theta-TaN [P-6m2], at 600 K | r2SCAN (remark: metallic, and in good metals electrons carry most of the heat; the lattice part leaves out scattering by electrons, so may be too high) | lattice contribution to the thermal conductivity: 300 W/(m·K) | monoisotopic lattice thermal conductivity: 300 W/(m·K) | lattice thermal conductivity at a crystallite size of 100 nm: 75 W/(m·K) | lattice thermal diffusivity (D_lat): 85 mm²/s | constant-volume heat capacity: 3.54 MJ/(m³ K) | anharmonic phonon linewidth as a percentage of phonon frequency (weighted by heat capacity): 0.17
As2IrSi3 [No. 1], absolute temperature 600 K | r2SCAN | lattice thermal conductivity along the a axis: 8.1 W/(m·K) | κL along b: 9.3 W/(m·K) | c-axis lattice thermal conductivity: 7.0 W/(m·K)